{"compound": "Si(100)-(2×1) with two H atoms per dimer, one at each end", "system": "P atom (in Cl2P; bonded to 2 Cl, and to Si of the surface) of reacted PCl3 (split into Cl2P (on Si) and Cl (on Si)), θ = 0.85 nm⁻²", "method": "PBEsol ΔSCF on r2SCAN+rVV10 geometries", "remark": "its lab check passed, but had no case like this; other products may be lower; less sure, as electrons probably drifted into a level that the hole pulls down", "P 2p3/2 core-electron binding energy (CEBE) from the adsorbate-free substrate's vacuum level on a scale anchored to one measured line [eV]": 136.13}
{"compound": "clean InP(110)", "system": "surface P atom (bonded to 3 In, and to Hf of the adsorbate; 0.3 Å below the adsorbate-free surface's top heavy atom) beside the adsorbed product of the step HfCl4 → HfCl3* + Cl*, θ = 0.68 nm⁻²", "method": "HSE06 ΔSCF on r2SCAN+rVV10 geometries", "remark": "its lab check passed, but had no case like this; the product may have lower forms", "P 2p3/2 core-electron binding energy (CEBE) from the adsorbate-free substrate's vacuum level on a scale anchored to one measured line [eV]": 133.67, "P 2p3/2 binding energy shift relative to the substrate peak [eV]": 0.33}
{"compound": "bare Cu(111)", "system": "P atom (in Cl2OP; bonded to O and 2 Cl, and to Cu of the surface) of reacted POCl3 (split into Cl2OP (on Cu) and Cl (on Cu)), coverage 1.14 per nm²", "method": "PBEsol ΔSCF on r2SCAN+rVV10 geometries", "remark": "its lab check passed, but had no case like this; other products may be lower", "Fermi-referenced P 2p3/2 XPS binding energy calibrated to a single measured peak [eV]": 131.72}
{"compound": "clean AlN(10-10)", "system": "P atom (bonded to 3 H, and to Al of the surface) of intact adsorbed PH3, θ = 1.08 nm⁻²", "method": "r2SCAN ΔSCF on r2SCAN+rVV10 geometries", "remark": "its lab check passed, but had no case like this", "P 2p3/2 core-electron binding energy (CEBE) from the adsorbate-free substrate's vacuum level on a scale anchored to one measured line [eV]": 136.73}
{"compound": "gaseous trimethoxyphosphine (P(OMe)3)", "system": "P atom (bonded to 3 O), isolated molecule", "method": "r2SCAN ΔSCF on r2SCAN+rVV10 geometries", "binding energy Eb of the phosphorus 2p3/2 level with respect to the vacuum level on a scale anchored to one measured peak [eV]": 138.21, "EB(P 2p3/2) − EB(P 2p3/2 of P bonded to 3 H in gas-phase PH3) [eV]": 1.17, "P 2p3/2 CLS in the initial-state approximation, relative to P bonded to 3 H in an isolated PH3 molecule [eV]": 1.56, "final-state contribution to the P 2p3/2 core-level shift relative to P bonded to 3 H in gas-phase PH3 [eV]": -0.39}
{"compound": "bare α-Al2O3(0001)", "system": "P atom (bonded to 3 O of the surface) of reacted PCl3 (split into P (on O) and 3 × Cl (on Al)), coverage 0.73 per nm²", "method": "HSE06 ΔSCF on r2SCAN+rVV10 geometries", "remark": "its lab check passed, but had no case like this; other products may be lower", "P 2p3/2 core-electron binding energy (CEBE) from the adsorbate-free substrate's vacuum level on a scale anchored to one measured line [eV]": 138.48}